First-principles data

We ran r²SCAN on the (3 1 1) MgZrRu₂ surface [#225] and found that its specific surface energy is 1.97 J/m2.
When the (010) surface of YHf2WRe5 [C2221] is calculated with r²SCAN, the specific surface energy is 2.74 J/m2.